{"formula": "a-In–Ga–Zn–O with cation ratio In:Ga:Zn = 1:3:2", "case": "Ga atom (bonded to 4 O; 3.13 Å from the defect) at interstitial H (charge +1; as a hydroxyl; nearest metals Zn at 2.3 Å, Ga at 2.3 Å, Zn at 2.8 Å, Ga at 2.9 Å and Ga at 3.0 Å)", "xc": "DFT (r2SCAN)", "remark": "not checked against measurements; a learned potential made the glass; includes a lasting rearrangement of the glass; without the cell's charged background, about 0.2 eV higher per unit of positive charge; with the core hole its sign may differ", "initial-state contribution to the Ga 1s binding energy shift from the average over Ga atoms in the defect-free film [eV]": 0.22, "Ga 1s binding energy shift without final-state effects, relative to the same atom in the absence of the defect [eV]": 0.15}
{"formula": "hexagonal Re", "sg": "P63/mmc", "case": "vacancy-mediated manganese diffusion, substitutional on the Re site, paired with V_Re", "xc": "PBEsol on r²SCAN geometries", "remark": "not checked against measurements", "3D migration barrier [eV]": 1.60, "highest transition-state energy among the impurity hops, referenced to the ground-state impurity–vacancy complex [eV]": 1.44, "vacancy–solute binding energy, positive for attraction [eV]": 0.05}
{"formula": "rutile GeO2 (P42/mnm) with Cl on 2.08% of the O sites (1.5×10²¹ cm⁻³)", "case": "periodic array of neutral dopants, at the undoped r2SCAN lattice, no spin-orbit coupling", "xc": "LAK on r²SCAN geometries", "remark": "the same calculation in HSE06 missed its lab check", "computed band-gap change ΔE_g for jellium electron doping of the pure host to the same carrier concentration [eV]": 0.005, "optical band gap widening (undoped host, same electron concentration, jellium background) [eV]": 1.509, "conductivity effective mass of the undoped host with an equal electron concentration in jellium [m_0]": 0.489, "unscreened plasma frequency of the undoped host with the same number of electrons in a jellium background [eV]": 2.05}
{"formula": "rutile SnO2", "case": "tantalum–zinc complex (Ta(Sn)–Zn(Sn)), most stable configuration of each charge state", "xc": "hybrid DFT (HSE06)", "remark": "not checked against measurements", "defect relaxation volume in charge state -1 at E_F = E_VBM [Å^3]": -0.1, "relaxation volume in charge state -1 with the Fermi level at the conduction band minimum [Å^3]": -9.0, "∂E^f/∂ε_biax, (001) plane, tensile ε > 0, q = -1, E_F = VBM [meV/%]": -21, "formation energy change per unit tensile strain under [100] uniaxial stress, q = -1, E_F at the valence band maximum [meV/%]": -4}
{"formula": "regular bond between Si and O near the interface of monoclinic HfO2(001) on non-crystalline SiO2", "case": "0.6 Å into the amorphous SiO2 from interface 1, total charge 0, reaction: Si-O + a free H atom → Si• + H-O", "xc": "r²SCAN+rVV10", "remark": "one path at one site in one model; the bonds that change differ from those named; not checked against measurements", "barrier for the forward reaction [eV]": 0.47, "barrier height for the reverse reaction [eV]": 0.44, "E_FS − E_IS [eV]": 0.03}
{"formula": "α-quartz SiO2", "sg": "P3221", "case": "C on O's site next to Ga on Si's site, in its lowest form at each charge", "xc": "hybrid DFT (HSE06)", "remark": "not checked against measurements", "defect relaxation volume in charge state -1 at E_F = E_VBM [Å^3]": 22.7, "relaxation volume in charge state -1 with the Fermi level at the conduction band minimum [Å^3]": 5.9}
{"formula": "intermediate minimum on the potential energy surface for the gas-phase ligand exchange ZrHCl3 + BH3 → ZrH2Cl2 + BH2Cl", "case": "total spin 0, having both the existing and the new bonds", "xc": "ωB97M-V//ωB97X-D3(BJ)", "remark": "not checked against measurements", "ΔH_298 with respect to the isolated reactants [kJ/mol]": -86.2}
{"formula": "single bismuth atom supported on bare α-Al2O3(0001)", "xc": "transition-state theory on rev-vdW-DF2 with r²SCAN+rVV10's prefactor", "remark": "the same calculation in r2SCAN+rVV10 missed its lab check on barriers", "rate constant k_hop(25 °C) per path, easiest direction [s⁻¹]": 420000, "rate constant k_hop(100 °C) per path, easiest direction [s⁻¹]": 8.1e+06, "rate constant k_hop(250 °C) per path, easiest direction [s⁻¹]": 2.4e+08, "rate constant k_hop(400 °C) per path, easiest direction [s⁻¹]": 1.6e+09}
{"formula": "clean m-HfO2(001)", "case": "C atom (bonded to 3 H and C; one of 2 alike) of intact adsorbed iPrOH, surface coverage 0.95 nm⁻²", "xc": "HSE06 ΔSCF on r²SCAN+rVV10 geometries", "remark": "its lab check passed, but had no case like this; the surface is metastable, as it has a lower form; at best metastable, as a reacted form is lower; a bond of the surface opens", "binding energy E_b of the carbon 1s level with respect to the vacuum level of the surface without adsorbates (calibrated to one measured line) [eV]": 290.68}
{"formula": "GaF3(01-12) with one added GaF3 unit", "case": "ligand transfer F* + Hacac → acac* + HF, which hands acac to the added Ga atom (originally bonded to 6 F), cell area 2.01 nm²", "xc": "transition-state theory on rev-vdW-DF2//r²SCAN+rVV10", "remark": "r2SCAN+rVV10 missed its lab check on barriers; a bond has opened before the start, over an unknown barrier; a higher saddle may lie on the way; the barrier may be largely the molecule's release from another site; the products lie above the transition state", "log10 k (k in s⁻¹) at 150 °C, starting from the adsorbed state": -1.4, "log10 k (k in s⁻¹) at 250 °C, starting from the adsorbed state": 1.3, "log10 k (k in s⁻¹) at 350 °C, starting from the adsorbed state": 3.1}
{"formula": "amorphous InGaZnO4 of low density (5.53 g/cm³)", "case": "O atom (bonded to 1 In and 2 Ga; 2.53 Å from the defect) at an O vacancy (charge 0; the missing O was bonded to 2 In and 2 Ga; nearest metals Ga at 1.8 Å, In at 1.9 Å, Ga at 2.4 Å, In at 2.6 Å and Ga at 3.4 Å)", "xc": "LAK on r²SCAN geometries", "remark": "such values missed their lab check; a learned potential made the glass", "oxygen-17 quadrupolar coupling C_Q [MHz]": 4.12}
{"formula": "H2* on Si-terminated RhSi(011) (MnP prototype, b < a < c) at a preadsorbed Cl coverage of 8.8 nm⁻²", "case": "A = 1.58 nm²", "xc": "optB88-vdW//rev-vdW-DF2", "remark": "the same calculation in rev-vdW-DF2 missed its lab check on clean surfaces; it binds differently on the clean surface", "ΔE_ads relative to the clean surface (positive = weaker adsorption) [eV]": -0.02}
{"formula": "RhCl(CO)2(ads) → RhCl(CO)(ads) + CO(ads) on Al-covered Rh(111), initial Al coverage 11.9 atoms nm⁻²", "case": "A = 1.01 nm²", "xc": "harmonic transition-state theory on optB88-vdW//rev-vdW-DF2", "remark": "the same calculation in rev-vdW-DF2 missed its lab check on clean surfaces' barriers; the search may have missed a lower arrangement of the layer; may be too fast, as any rise to the separated fragments isn't counted", "reactive sticking coefficient at 300 °C (log10)": 0.0}
{"formula": "N-substituted m-phase Hf0.5Zr0.5O2 (P21/c) with an anion-site N fraction of 3.12% and a compensating O-vacancy fraction of 1.56%", "case": "ε_xx = ε_yy = -2% referred to the polar phase's (111) plane, this phase's own lowest-energy orientation, one SQS realization, Hf16Zr16O61N2", "xc": "r²SCAN+rVV10", "remark": "the monoclinic phase is strongly distorted", "mean Bader charge on Hf atoms [e]": 2.71, "mean Bader charge on Zr atoms [e]": 2.67, "mean Bader charge on O atoms [e]": -1.35, "mean Bader charge on N atoms [e]": -1.75}
{"formula": "aqueous cleavage of the Si-O bond of Si(OH)3-OPO(OH)2 (a cluster model of phosphosilicate glass) by HF2⁻ with NH4⁺", "case": "3 additional explicit water molecules, 1 M preassociated etchant, associative pathway", "xc": "ωB97M-V/C-PCM//B3LYP-D4", "remark": "this method missed its lab check", "ΔG‡(25 °C, largest rise from reactants or any earlier minimum) [kJ/mol]": 35.3, "log₁₀(k_TST/s⁻¹) per bond (25 °C, [preassociated etchant] = 1 M)": 6.6}
{"formula": "O vacancy near the interface of SiO2 on the polar faces of 4H-SiC", "case": "5.2 Å into the amorphous SiO2 from interface 1, the Si face, (0001), of 4H-SiC against SiO2, total charge 0, reaction: Si-Si + NH3 → Si-NH2 + H-Si", "xc": "DFT (r2SCAN)", "remark": "one path at one site in one model; an end point may not be fully relaxed; more than one step, with one saddle converged; not checked against measurements", "barrier height for the reverse reaction [eV]": 2.35}
{"formula": "monoclinic ZrO2", "sg": "P21/c", "case": "chlorine–yttrium complex (Cl(O)–Y(Zr)), charge 0, on the O site with 3 Zr at 2.05 to 2.16 Å, atom: Y with 6 O at 2.17 to 2.35 Å and 1 Cl at 2.69 Å, part of the defect", "xc": "r²SCAN ΔSCF", "remark": "such values missed their lab check, which had only other elements", "ΔE_B(Y 3d) relative to Y_Zr (q = -1) [eV]": 0.48, "initial-state component of the Y 3d XPS chemical shift, referenced to yttrium substituting for zirconium in the -1 charge state [eV]": 0.54, "final-state screening term in ΔE_B(Y 3d) relative to Y_Zr(q = -1) [eV]": -0.06}
{"formula": "a-In–Ga–Zn–O with cation ratio In:Ga:Zn = 3:2:1", "case": "In atom (bonded to 6 O; 2.89 Å from the defect) at interstitial H (charge +1; as a hydroxyl; nearest metals Ga at 2.4 Å, Zn at 2.4 Å, Zn at 2.6 Å, In at 2.6 Å and In at 2.7 Å)", "xc": "HSE06 on r²SCAN geometries", "remark": "such values missed their lab check, which had only other elements; a learned potential made the glass", "quadrupole coupling constant C_Q of ¹¹⁵In [MHz]": 158}
{"formula": "4H-SiC", "case": "aluminum–phosphorus complex (Al(Si)–P(C)), 4H polytype, charge 0, on the C site with 4 Si at 1.89 Å and the Si site with 4 C at 1.88 to 1.89 Å, atom: Al with 3 C at 1.94 Å and 1 P at 2.23 Å, part of the defect", "xc": "DFT (r2SCAN)", "ground-state partial charge on aluminum from Bader analysis [e]": 2.29}
{"formula": "adsorbate-free Ag (111) facet", "case": "surface Ag atom (bonded to 9 Ag, and to O of the adsorbate; level with the adsorbate-free surface's top heavy atom) beside the adsorbed product of the step MoO2Cl2 → MoO2Cl* + Cl*, surface coverage 0.87 nm⁻²", "xc": "RPBE ΔSCF on r²SCAN+rVV10 geometries", "remark": "its lab check passed, but had no case like this; the product may have lower forms", "Ag 3d5/2 core-level binding energy (CLBE, Fermi-level reference, aligned to one measured peak) [eV]": 368.19, "ΔE_B(Ag 3d5/2) relative to the substrate line [eV]": -0.12}
{"formula": "gaseous WH(PH2)Cp2", "xc": "ωB97X-D3(BJ)", "dipole moment μ [D]": 4.06}
{"formula": "ZrO2:(La,H) in the polar Pca2₁ phase, 6.25% cation-site La and 3.12% anion-site H", "case": "cell relaxed to zero stress, single Zr30La2O62H2 SQS, all units switched together via the tetragonal structure", "xc": "DFT (PBEsol)", "remark": "the same calculation in r2SCAN+rVV10 missed its lab check; real films switch at far lower fields", "intrinsic E_c from the steepest slope of the path (forward) [MV/cm]": 9.4, "intrinsic coercive field from max. dE/dP along the path, backward switching [MV/cm]": 5.3}
{"formula": "indium gallium oxide (amorphous, 1 In per 5 Ga)", "case": "O atom (neighbours Ga at 1.83 Å (which has 4 O), Ga at 1.89 Å (5 O), In at 2.14 Å (5 O)), sample 4, generated by quenching, no defect introduced, smeared by 1 eV, energy axis anchored to the peak position measured for ZnO", "xc": "LAK with a full core hole on r²SCAN geometries", "remark": "not checked against measurements; a learned potential made the glass", "cross section at the 1st of 3 maxima in the O K-edge NEXAFS spectrum [Mb]": 0.95, "peak absorption cross section at the oxygen K edge (2nd peak out of 3) [Mb]": 0.93, "O K-edge NEXAFS cross section at the 3rd of 3 maxima [Mb]": 0.58}
{"formula": "Al4Ca", "sg": "I4/mmm", "case": "rearranged defect that began as N on Al's site, begun on the 4d Al site", "xc": "DFT (PBEsol)", "remark": "not checked against measurements; a host atom left its site as it relaxed", "relative formation energy of N (most stable site = 0) under extreme Al-rich conditions, at which a native defect forms at no energy cost [eV]": 0.48, "relative formation energy of N (most stable site = 0) under extreme Ca-rich conditions, at which a native defect forms at no energy cost [eV]": 0.00, "ΔE_f relative to the most stable N site (midpoint chemical potentials) [eV]": 0.22}